Simulation summary

crystal & space group & system & functional & remark & result \\
\hline
sixfold-coordinated site on GaF$_3$(01-12) & - & reaction Ga(hfac)3* → Ga vacancy + Ga(hfac)3(g) at a top Ga atom (originally bonded to 6 F), 2.01 nm² supercell & RPBE//r2SCAN+rVV10 & not checked against measurements; a state may be metastable & etch product desorption energy -1.49 eV \\
TaC & Fm-3m & interstitial Ar, another low site, Ar takes a site of C and pushes that atom out, Ar next to 6 Ta and 6 C, host C displaced off the lattice sites, 0.40 Å from the nearest ideal C site & PBEsol on rescaled r2SCAN geometries & not checked against measurements; the small cell strains the interstitial, raising its energy & energy relative to r2SCAN's most stable site (Ar next to 6 C and 6 Ta, host C displaced off the lattice sites), without zero-point energy -0.14 eV \\
Ir & Fm-3m & (111) cleavage with Cd replacing Ir atoms at the fracture plane, 3.91 Cd atoms/nm² (1 per 4 primitive surface cells), charge-neutral supercell, cleaved between atomic layers 2.22 Å apart & PBEsol on rescaled r2SCAN geometries & the same calculation in r2SCAN missed its lab check & relaxed ΔW$_{sep}$ per Cd atom (bulk-to-surface E$_{seg}$, negative if embrittling) -1.50 eV; relative change in relaxed cleavage energy compared with the pristine crystal -17.8 % \\
luzonite Ga$_{0.75}$Al$_{0.25}$As & P-43m & In incorporated on the Al sublattice (InAl), alloy with ordered site occupancies & HSE & - & only stable charge state 0.00 e \\
CHCCH adsorbed on Ni/Si-terminated NiSi(111) precovered with 13.0 O per nm² & - & 1.16 nm² cell & rev-vdW-DF2 & the surface itself rearranges; the layer rearranges into a lower form than its reference; the layer has a lower arrangement that the search missed; may include a further rebuilding of the surface & shortest C–Si bond length between adsorbate and surface 1.84 Å; shortest C–Ni bond length between adsorbate and surface 2.10 Å; longest C–H bond in the adsorbed species 1.11 Å; length of the longest C-C bond within the adsorbed species 1.49 Å \\
Ta$_2$N & P-3m1 & freestanding 2.45-nm-thick (0001)-oriented thin film, 15-atomic-layer slab, both surfaces Ta-terminated, unrelaxed spacing of 1.26 Å to the subsurface N layer, T = 300 K, transport along [11-20] & RPBE on rescaled r2SCAN geometries & not checked against measurements & Sharvin conductance per unit width with E$_F$ shifted by -0.2 eV 19.9 G₀/nm; Sharvin conductance per unit width with E$_F$ shifted by -0.1 eV 17.8 G₀/nm; Sharvin conductance per unit width with E$_F$ shifted by +0.1 eV 17.0 G₀/nm; Sharvin conductance per unit width with E$_F$ shifted by +0.2 eV 16.7 G₀/nm \\
bare Ni(111) & - & ordered monolayer of the thiol C11H22S (R-SH → RS* + ½ H2, R = undec-10-enyl), 3.85 molecules per nm², 1 per cell & r2SCAN+rVV10 on rev-vdW-DF2 geometries & not checked against measurements & reaction energy per molecule relative to the uncoated surface and gas-phase molecules (negative = favorable) -2.67 eV; substrate workfunction (WF) before SAM deposition 5.00 eV \\
interstitial O near the interface of Si4O5N2 on Si(001) & - & 0.6 Å into the Si from interface 1, bonded to 2 Si at charge 0, Fermi level at the VBM of Si, against O2 molecules & r²SCAN & one site in one model; not checked against measurements & formation energy for a defect charge of 0 -4.74 eV \\
non-crystalline SiBCN with 8 atom % H (represented by Si$_{28}$B$_{24}$N$_{54}$C$_8$H$_{10}$) & - & one Xe atom & r2SCAN on r2SCAN+rVV10 geometries & not checked against measurements; the glass is a bond-switching model; in some cells counted from a lower form of the glass, or what the saddle joins is unconfirmed, or a structure isn't fully relaxed, or the barrier is only a lower bound for its path, or one of the path's saddles is unconfirmed, so the barrier may be too low & 5-cell median of the bottleneck energy on the easiest diffusion path through the glass, relative to the most stable site 3.70 eV \\
atomic I adsorbed on Al-terminated γ-TiAl(110) precovered with 17.5 Al per nm² & - & supercell area of 1.37 nm² & rev-vdW-DF2 & - & shortest I–Al bond length between adsorbate and surface 2.75 Å \\
CdI$_2$-type CaCl$_2$ antiparallel bilayer on the sliding pathway from AbC AcB to AbC BaC & - & bottom-up stacking notation, uppercase anions & optB86b-vdW & the same calculation in r2SCAN+rVV10 missed its lab check & shear soliton width (Frenkel-Kontorova model) 2.80 nm \\
Zn in place of one Si atom in the top plane of the Si/Ti-terminated Ti5Si3(0001) surface & - & - & rev-vdW-DF2 & this method missed its lab check on pure metals & reaction energy ΔE for host + Zn(s) → Zn-substituted host + Si(s) 1.50 eV; ΔE$_{seg}$ (this site minus the equivalent site at 5.1 Å depth) -0.30 eV \\
amorphous indium zinc oxide with an atomic In:Zn ratio of 1:3 & - & O atom (bonded to 3 In and 1 Zn; 3.75 Å from the defect) at an O vacancy with one H 2.4 Å away (charge -1; as H on metal; the missing O was bonded to 1 In and 3 Zn; the metals nearest to the vacant site are In at 1.7 Å, Zn at 1.8 Å, Zn at 2.0 Å, Zn at 2.3 Å and In at 3.3 Å) & r²SCAN & such values missed their lab check; a learned potential made the glass; it may ionize in a larger cell; metals trap two of the electrons, and in HSE06 such forms are almost never as stable as charge +1 & ¹⁷O quadrupolar coupling constant C_Q -2.18 MHz; asymmetry parameter η of the electric field gradient tensor 0.78 \\
a-SiO$_2$ (4.1 Si-CH$_3$/nm²) & - & O atom (in NO; bonded to N, and to Si of the surface) of reacted NO (turned into CH3NO (with CH3 from the slab, on Si)), surface coverage 0.69 nm⁻² & PBEsol ΔSCF on r2SCAN+rVV10 geometries & not checked against measurements; one small patch, and a learned potential made the glass; other products may be lower & ΔE$_B$(O 1s) relative to O bound to 2 H in H$_2$O(g) -1.54 eV \\
diamond (C) & - & B on a lattice site complexed with Al on a lattice site (BC–AlC), charge +1, spin 1/2, about Cs symmetry, nucleus: C with 4 C at 1.53 to 1.54 Å, 2.37 Å from the atom with the most spin, mean of 2 alike & HSE & probably depends on the cell's size & ¹³C hyperfine tensor eigenvalue with the smallest absolute value 5.36 MHz; middle principal component of the carbon-13 HFC tensor (ordered by magnitude) 5.50 MHz; ¹³C hyperfine tensor eigenvalue with the largest absolute value 20.8 MHz; core spin-polarisation contribution to the ¹³C Fermi contact term -5.34 MHz \\
the gas-phase protolysis Hf(CH3O)3(NH2) + NH3 → Hf(CH3O)2(NH2)2 + CH3OH & - & - & ωB97X-D3(BJ) & - & activation entropy ΔS‡ at 298 K and 1 bar for the singlet pathway from isolated reactants -171.6 J/(mol K); vibrational zero-point component of Δ‡H on the singlet PES referenced to the separated reactants 0.3 kJ mol⁻¹ \\
(0001)-oriented α-Al$_2$O$_3$ with a hydroxylated surface (15.3 bridging OH sites/nm²) & - & band of the antisymmetric C-H stretch of CH3 bonded to N (the higher in wavenumber of 2 such; 2 modes per cell) at the reacting site before the step O-H* + O-SiMe2(NMe2)* → (O)2SiMe2* + HNMe2 (earlier: SiMe2(NMe2)2 binds at O-H and loses NMe2 as HNMe2), 1.4 nm² surface cell & GGA-PBEsol & - & average length of the stretching bonds 1.102 Å \\
aminated monoclinic HfO$_2$(001) slab with 3.8 NH$_2$ and 3.8 OH per nm², both in bridge sites & - & Hf atom (bonded to 4 Cl, and to O and N of the surface) of intact adsorbed HfCl4, surface coverage 0.95 nm⁻² & r2SCAN ΔSCF on r2SCAN+rVV10 geometries & its lab check passed, but had no case like this; the surface is metastable, as it has a lower form; its calibration, in a metal, may not carry over; less sure for a transition metal in a compound & E$_B$(Hf 4f7/2) (adsorbate-free surface E$_{vac}$ = 0, calibrated to one experimental line) 21.60 eV \\
β-Si$_3$N$_4$(0001) with surface group densities of 6.0 nm⁻² for NH$_2$ and 6.0 nm⁻² for NH & - & etch step (*N)2(*NH)SiH + HF(g) + H2O(g) → (*N)2SiHF···*NH2 + H2O(g) (HF adding across the Si-N back bond (to *NH), with H2O as the proton's relay), cell area 1.50 nm² & transition-state theory on RPBE//r2SCAN+rVV10 & r2SCAN+rVV10 missed its lab check on barriers & log₁₀[k(25 °C)/s⁻¹] for reaction from the adsorbed complex -7.0; log₁₀[k(250 °C)/s⁻¹] for reaction from the adsorbed complex 1.3; log₁₀[k(600 °C)/s⁻¹] for reaction from the adsorbed complex 5.6 \\
ferroelectric LiNbO3 & R3c & Ir on Li's site & r2SCAN with HSE06 band edges & a charge may not be stable; such peaks were too low in GaN & free-to-bound emission peak (radiative electron capture, initial q = +3) 2.04 eV \\
cubic BAs & F-43m & C on As's site, charge -1, Td symmetry, local vibrational mode: the 2nd highest of 4, mostly of atoms other than the defect's C, 3-fold degenerate, in a phonon gap & r²SCAN & - & kinetic energy fraction of the mode localised on the largest contributor of the 4 B neighbours at 1.73 Å from the defect C 0.19; mode KE fraction on one B at 1.73 Å from defect C (2nd highest of 4 values) 0.16; kinetic energy fraction of the mode localised on the 3rd largest contributor of the 4 B neighbours at 1.73 Å from the defect C 0.16; fraction of the mode's kinetic energy on a B atom 1.73 Å from the defect's C atom (4th largest fraction among 4 such atoms) 0.15 \\
one In adatom on unsupported graphene with one missing C atom, under 2% biaxial tension & - & - & HSE06+rVV10 on r2SCAN+rVV10 geometries & the same calculation in r2SCAN+rVV10 missed its lab check & binding energy at the most stable site, relative to the free atom (positive = bound) 3.04 eV; energy of the transition state for crossing the sheet, with the free atom as zero -0.60 eV; energy of the most strongly bound site measured from the adatom state on the pristine sheet -1.91 eV; saddle-point energy for permeation through the sheet, relative to an adatom on the pristine sheet 0.52 eV \\
Ta & Im-3m & rhenium replacing tantalum at the 71-degree mixed (1/2)⟨111⟩ dislocation, Burgers vector b = 1/2⟨111⟩, ξ = ⟨111⟩, glide on (110), linear defect density of 1 per 8.5 Å & GGA-PBEsol & - & shortest bond length of Re at the dislocation core 2.67 Å; Löwdin Q(Re), core site 0.20 e; distance from the dislocation core center to the most stable site 5.5 Å; excess Voronoi cell volume at its preferred segregation site in the solute-free core -2.6 % \\
the gas-phase ligand exchange RhCl(PF3)2 + SiH2I2 → RhI(PF3)2 + SiH2ClI & - & - & r2SCAN-D4//ωB97X-D3(BJ) & not checked against measurements & enthalpy change from reactants to products at 298 K -44.5 kJ mol⁻¹ \\